crystal & system & method & remark & result \\
\hline
Pt substituting for Ni at the type-B NiSi2(111)/Si(111) interface & 1.95×10¹⁴ cm⁻² & HSE06 & an idealized interface; the same calculation in r2SCAN failed its lab check & electron barrier 0.86 eV; hole barrier 0.29 eV \\
a-MgO deposited on single-layer MoTe2 & - & r2SCAN with hybrid band edges & a learned potential made the glass; this method failed its lab check & electron barrier 2.377 eV; hole barrier 1.91 eV \\
film of CaSi on Si(111), with segregated S & - & r2SCAN with HSE06 band edges & this method failed its lab check & electron barrier 0.72 eV; hole barrier 0.40 eV \\
tetragonal Zr3Si(100) contact on tetragonal BaTiO3(100) & - & r2SCAN+rVV10 with HSE06 band edges & this method failed a lab check: a barrier's change between two metals on one substrate & electron barrier 0.05 eV; hole barrier 3.24 eV \\
film of Hf2Au on AlGaAs2(001) & - & r2SCAN with HSE06 band edges & this method failed its lab check & electron barrier 0.74 eV; hole barrier 1.00 eV \\
Sb(0001) on ZnO(11−20) (wurtzite structure) & - & r2SCAN+rVV10 with HSE06 band edges & - & electron barrier 0.53 eV \\
film of Tl on CdS(000-1) & - & r2SCAN with HSE06 band edges & this method failed a lab check: a barrier's change between two contacts on one III–V crystal; this method failed a lab check: a barrier's change between two nitrides or other such compounds on Si or Ge & electron barrier 0.74 eV; hole barrier 1.42 eV \\
Fm-3m Al(100) on Pca21 Bi2MoO6(110) & - & r2SCAN+rVV10 with HSE06 band edges & this method failed a lab check: a barrier's change between two metals on one substrate & electron barrier 0.00 eV; hole barrier 3.05 eV \\
Sb(0001) on Ca-ended CaTiO3(010) (orthorhombic perovskite structure) & - & r2SCAN+rVV10 with HSE06 band edges & - & electron barrier 2.37 eV \\
bcc K(100) contact on monoclinic YTaO4(001) & - & r2SCAN+rVV10 with HSE06 band edges & this method failed a lab check: a barrier's change between two metals on one substrate & electron barrier 0.33 eV; hole barrier 5.31 eV \\
NiAs2 on c-BN(001) & - & r2SCAN with HSE06 band edges & this method failed its lab check & electron barrier 2.93 eV; hole barrier 2.85 eV \\
film of Sc5Si3 on Si(110), with segregated O & - & r2SCAN with HSE06 band edges & this method failed its lab check & electron barrier 0.21 eV; hole barrier 0.91 eV \\
Na(110) on a Sr-ended orthorhombic perovskite-type SrHfO3(010) substrate & - & r2SCAN+rVV10 with HSE06 band edges & - & electron barrier 1.86 eV \\
Fm-3m Au(100) on I41/amd ZrSiO4(110) & - & r2SCAN+rVV10 with HSE06 band edges & this method failed a lab check: a barrier's change between two metals on one substrate & electron barrier 1.99 eV; hole barrier 4.50 eV \\
cubic Co2MnSi(110) contact on cubic SiGe(110) & - & r2SCAN+rVV10 with HSE06 band edges & this method failed a lab check: a barrier's change between two metals on one substrate & electron barrier 0.62 eV; hole barrier 0.39 eV \\
Zr(0001) on a ZrO2-ended cubic perovskite-type BaZrO3(001) substrate & - & r2SCAN+rVV10 with HSE06 band edges & - & electron barrier 0.66 eV \\
film of Ga on CdSe(000-1) & - & r2SCAN with HSE06 band edges & this method failed a lab check: a barrier's change between two contacts on one III–V crystal; this method failed a lab check: a barrier's change between two nitrides or other such compounds on Si or Ge & electron barrier -0.22 eV; hole barrier 1.63 eV \\
trigonal PtSe2(0001) contact on rhombohedral Ga2O3(0001) & - & r2SCAN+rVV10 with HSE06 band edges & this method failed a lab check: a barrier's change between two metals on one substrate & electron barrier 2.39 eV; hole barrier 2.24 eV \\
body-centered tetragonal In(001) contact on HfO2(010) (Pbca) & - & r2SCAN+rVV10 with HSE06 band edges & this method failed a lab check: a barrier's change between two metals on one substrate & electron barrier 1.44 eV; hole barrier 4.57 eV \\
a-Al0.9Ge0.1O1.55 deposited on SiGe3 & - & r2SCAN with hybrid band edges & a learned potential made the glass; this method failed its lab check & electron barrier 2.319 eV; hole barrier 3.873 eV \\
Sn(100) on YAlO3(001) (orthorhombic perovskite structure) & - & r2SCAN+rVV10 with HSE06 band edges & - & electron barrier 3.54 eV \\
TaGe2 on AlGaAs2(001) & - & r2SCAN with HSE06 band edges & this method failed a lab check: a barrier's change between two contacts on one III–V crystal; this method failed a lab check: a barrier's change between two nitrides or other such compounds on Si or Ge & electron barrier 1.13 eV; hole barrier 0.61 eV \\
film of Mg3La on Si(110) & - & r2SCAN with HSE06 band edges & this method failed its lab check & electron barrier 0.47 eV; hole barrier 0.65 eV \\
trigonal Co2AlSi2(0001) contact on rock-salt CdO(100) & - & r2SCAN+rVV10 with HSE06 band edges & this method failed a lab check: a barrier's change between two metals on one substrate & electron barrier -1.26 eV; hole barrier 2.14 eV \\
tetragonal TaP(001) contact on rhombohedral ZnSnF6(01-12) & - & r2SCAN+rVV10 with HSE06 band edges & this method failed a lab check: a barrier's change between two metals on one substrate & electron barrier 0.71 eV; hole barrier 5.61 eV \\
TiC(100)/single-layer MoSe2 contact & - & r2SCAN+rVV10 with HSE06 band edges & this method failed a lab check: a barrier's change between two contacts, against spectra & electron barrier 0.746 eV; hole barrier 1.059 eV \\
cubic Mo3Si(100) contact on trirutile Bi2MgO6(100) & - & r2SCAN+rVV10 with HSE06 band edges & this method failed a lab check: a barrier's change between two metals on one substrate & electron barrier -1.26 eV; hole barrier 2.33 eV \\
R-3m PtCoO2(0001) on P-3m1 ZrS2(0001) & - & r2SCAN+rVV10 with HSE06 band edges & this method failed a lab check: a barrier's change between two metals on one substrate & electron barrier 0.32 eV; hole barrier 1.35 eV \\
Os(0001) on a Zr-ended orthorhombic perovskite-type SrZrO3(010) substrate & - & r2SCAN+rVV10 with HSE06 band edges & - & electron barrier 2.13 eV \\
Pd(111) on an orthorhombic perovskite-type LaGaO3(120) substrate & - & r2SCAN+rVV10 with HSE06 band edges & - & electron barrier 2.98 eV \\
cubic CoAl(110) contact on cubic Ba2MgWO6(110) & - & r2SCAN+rVV10 with HSE06 band edges & this method failed a lab check: a barrier's change between two metals on one substrate & electron barrier 0.25 eV; hole barrier 4.04 eV \\
Na(110) on an Al2O3(0001) (corundum type) substrate & - & r2SCAN+rVV10 with HSE06 band edges & - & electron barrier 2.61 eV \\